crystal	space group	case	functional	electronic density of states near the Fermi level (within about 0.4 eV) [states/eV per atom]
RuNi3Si4	R3	neutral O interstitial, 32-atom cell	WC	0.268